First-principles data

DFT (r2SCAN) run on Hf4InGaC2 [P-6m2] finished: E_f = -0.83 eV/atom